r2SCAN + SOC predicts that conduction electrons in BeAs<sub>2</sub> (#15) (remark: The undoped crystal's own electrons and holes change the coefficient by 10 μV/K or more up to 10¹⁸ per cm³ at 600 K and up to 10¹⁹ at 900 K, and the second set's often at heavier doping and lower temperature too. Those values hang on the gap, and on giving electrons and holes the same relaxation time. r2SCAN usually makes a gap too narrow. HSE06 gives these bands a gap of 0.92 eV) has a thermopower S with 1e+18 carriers/cm³ at 900 K of -62 μV/K, a thermopower S with 1e+19 carriers/cm³ at 900 K of -387 μV/K, a thermopower S with 1e+20 carriers/cm³ at 900 K of -282 μV/K and a thermopower S with 1e+21 carriers/cm³ at 900 K of -114 μV/K.